Computed values

crystal, space group, theory, remark, highest zone-center phonon frequency [cm-1]
beta-tritin tetranitride, -, PBEsol, without LO-TO splitting, 764
Cu3InO2, P2, MACE-MPA-0+D3(BJ) (machine-learned potential), without LO-TO splitting, 642